Calculated properties

At the DFT (r2SCAN) level, Zn impurity at the (101̄2) symmetric tilt boundary with [12̄10] tilt axis in hexagonal close-packed Ru (solute on the roomiest Ru site, 0.69 nm² of boundary per solute atom) (remark: this method missed its lab check) shows an energy change on moving the solute from a substitutional site in bulk Ru to the segregation site of -0.23 eV.